DFT results

Task: estimate the DFT-r2SCAN result for tetragonal Ho1 Rh2 Si2 [I4/mmm, No. 139].
Answer: shear modulus of elasticity 97 GPa and Young's modulus 244 GPa

Q: What does DFT-r2SCAN give for ZrNbGe [I4/mmm]?
A: The shear modulus of elasticity is 68 GPa and the Young's modulus is 177 GPa.

Q: What does DFT-r2SCAN give for triclinic Be15 O16 V1 [P1, No. 1]?
A: The shear modulus of elasticity is 111 GPa and the Young's modulus is 284 GPa.

Q: What does DFT-PBEsol give for Zr4C3 [C2/m]?
A: The shear modulus of elasticity is 116 GPa and the Young's modulus is 287 GPa.

Q: What does DFT-r2SCAN give for rhombohedral Al4 C6 Hf1 Zr2 [R3̄m, No. 166]?
A: The shear modulus of elasticity is 146 GPa and the Young's modulus is 352 GPa.

Task: estimate the r2SCAN+rVV10 result for monoclinic Al31 Bi16 Cu1 P16 [C2, No. 5].
Answer: shear modulus of elasticity 34 GPa and Young's modulus 87 GPa

Task: estimate the DFT-r2SCAN result for tetragonal Fe4 Nb1 Ti5 [P4/mmm, No. 123].
Answer: shear modulus of elasticity 93 GPa and Young's modulus 238 GPa

Task: estimate the r2SCAN+rVV10 result for InAl7N8 [Cm].
Answer: shear modulus of elasticity 116 GPa and Young's modulus 292 GPa